With DFT (PBEsol), we obtain for Ba2AgSb (space group Fm-3m) (+3% biaxial strain in the (001) plane, other dimensions held) a lowest zone-center optical phonon frequency (negative if imaginary) of 47.27 cm^-1.
Calculations on ordered Sn0.375Si0.625 (space group P-43m, no. 215) (uniaxial strain ε = +2.4% along [111]) with r2SCAN meta-GGA yield a lowest zone-center optical phonon frequency (negative if imaginary) of 75.91 cm^-1.
Calculations on ordered TiSi0.5Ge0.5 (space group Pmmm, no. 47) with DFT (PBEsol) yield a lowest zone-center optical phonon frequency (negative if imaginary) of 90.92 cm^-1.
With AM05, we obtain for MgSc2C2 (space group P-6m2) (-1% biaxial strain in the (0001) plane) a lowest zone-center optical phonon frequency (negative if imaginary) of 110.3 cm^-1.
With r2SCAN meta-GGA, we obtain for AlTh (space group Cmcm, no. 63) (+3.6% [100] uniaxial strain, lateral dimensions fixed) a lowest zone-center optical phonon frequency (negative if imaginary) of 79.59 cm^-1.
Calculations on WMoS2Te2 (space group P-6m2) (-4.5% uniaxial strain along [1-100]) with rVV10 yield a lowest zone-center optical phonon frequency (negative if imaginary) of 22.79 cm^-1.
Calculations on L12 AuPd3 with PET-OMAD-S (machine-learned potential) yield a lowest zone-center optical phonon frequency (negative if imaginary) of 125.2 cm^-1.
Calculations on LiNbO3-type SnMgO3 (uniaxial strain ε = -1% along [0001]) with DFT (PBE) (remark: doubtful) yield a lowest zone-center optical phonon frequency (negative if imaginary) of 180.3 cm^-1.
With DFT (PBE), we obtain for Pb3SiSe (space group P3m1) a lowest zone-center optical phonon frequency (negative if imaginary) of 15.26 cm^-1.
With DFT (PBEsol), we obtain for In6AlP3Sb4 (space group R3m) (at 1.5 GPa) a lowest zone-center optical phonon frequency (negative if imaginary) of 20.90 cm^-1.
Calculations on a 2D slab of ScInSTe2 (strained +1% along both in-plane axes) with DFT (PBEsol) yield a lowest zone-center optical phonon frequency (negative if imaginary) of 15.48 cm^-1.
With DFT (PBEsol), we obtain for OsGe (space group P2_13, no. 198) (+1.6% biaxial strain in (111), no Poisson relaxation) a lowest zone-center optical phonon frequency (negative if imaginary) of 93.28 cm^-1.
Calculations on CsNC (space group Amm2, no. 38) with DFT-LDA yield a lowest zone-center optical phonon frequency (negative if imaginary) of 73.98 cm^-1.
Calculations on HgNa2O2 (space group I4/mmm, no. 139) (+3.6% shear deformation between [100] and [001]) with DFT (PBE) yield a lowest zone-center optical phonon frequency (negative if imaginary) of 107.9 cm^-1.
Calculations on Tl2TeCl6 (space group Fm-3m, no. 225) (uniaxial strain ε = -2% along [001]) with PET-MAD-S 1.6 (machine-learned potential) yield a lowest zone-center optical phonon frequency (negative if imaginary) of -43.90 cm^-1.
With SevenNet-0 (machine-learned potential), we obtain for a sheet of Sb2Se2Te (-1.5% biaxial strain in its plane) a lowest zone-center optical phonon frequency (negative if imaginary) of 35.10 cm^-1.